First-principles data

Within PBE+SOC, galena (lead sulfide) (+3% (001) biaxial strain, out-of-plane dimension fixed) is found to have a computed bandgap of 0.4 eV. In experiments on unstrained PbS (Fm-3m), the band gap is 0.4 eV (bulk).

Within GW (G₀W₀@PBE), α-quartz SiO2 [P3121] is found to have a computed bandgap of 8.8 eV. As measured, it has a band gap of 8.9 eV (α-quartz).

CaNi2P2 [I4/mmm] (on the lattice of CaNi2Si2) was studied in PW91, where its computed bandgap equals 0.0 eV.

SnSi3 [Fmm2] (-0.5% biaxial strain in the (001) plane) was studied in DFT-LDA, where its computed bandgap equals 0.0 eV.